Task: estimate the r2SCAN+rVV10 result for ordered InTe0.5Se0.5 [#160].
Answer: magnetic moment 0.00 μB/atom

Q: What does HSE06 give for Ti3GeO8 [#71]?
A: The magnetic moment is 0.00 μB/atom.

Task: estimate the r2SCAN+rVV10 result for α-arsenic.
Answer: magnetic moment 0.00 μB/atom

Task: estimate the r2SCAN+U result for double perovskite La2FeCrO6 [#14].
Answer: magnetic moment 0.00 μB/atom

Task: estimate the r2SCAN result for Sc2ZnN [#63].
Answer: magnetic moment 0.00 μB/atom

Task: estimate the HSE06 result for ordered Mg0.75Cd0.25O [#31].
Answer: magnetic moment 0.00 μB/atom

Task: estimate the HSE06 result for Sr5ZrTi4O15 [#166].
Answer: magnetic moment 0.00 μB/atom

Q: What does r2SCANh give for β-gallium(III) selenide [#9]?
A: The magnetic moment is 0.00 μB/atom.

Q: What does r2SCAN give for MnRh3 [#221]?
A: The magnetic moment is 0.00 μB/atom.

Q: What does r2SCAN give for η-carbide W4Co2C?
A: The magnetic moment is 0.27 μB/atom.

Q: What does HSE06+D3 give for InSbS3 [#62]?
A: The magnetic moment is 0.00 μB/atom.

Task: estimate the r2SCAN result for PrRe2Si2 [#74] (remark: 4f moments left out).
Answer: magnetic moment 0.00 μB/atom

Task: estimate the r2SCAN+U result for Ti2V(PO4)3 [#161] (remark: the magnetic order is undecided).
Answer: magnetic moment 0.00 μB/atom

Task: estimate the r2SCAN+rVV10 result for Dy4SnTe3 [#166] (remark: 4f moments left out).
Answer: magnetic moment 0.00 μB/atom

Task: estimate the HSE06 result for rock-salt PbSe [Fm-3m].
Answer: magnetic moment 0.00 μB/atom

Q: What does r2SCAN+rVV10 give for CoSn2 [I4/mcm]?
A: The magnetic moment is 0.00 μB/atom.